The band of the O-H stretch of hydrogen-bonded OH bonded to Si (the higher in wavenumber of 2 such; one mode per cell) at the reacting site after the step O-HfCl3* + HCOOH → O-HfCl2(O2CH)* + HCl (earlier: HfCl4 binds at O-H and loses Cl as HCl) on Q³ α-cristobalite SiO2(101) surface (4.9 SiOH nm⁻²) (1.6 nm² cell) was studied in PBEsol (remark: not checked against measurements; another conformer than in r2SCAN+rVV10; the product may have lower forms), where its IR intensity per cell from the dynamic dipole normal to the surface equals 240 km/mol.